Computed values

| Formula | Case | Method | O rise (t = 48.29 fs) [angstrom] | O rise (t = 65.35 fs) [angstrom] |
|---|---|---|---|---|
| fluorinated anatase TiO2(001), with 4.7 terminal F per nm² | recoil ejection of O from the surface, T = 0 K, cell area A = 1.28 nm², E_recoil = 13.44 eV, outward and ⊥ surface, O bound to 3 substrate Ti atoms, height −1.90 Å relative to the topmost atom, single trajectory | r²SCAN molecular dynamics | 3.53 | 4.06 |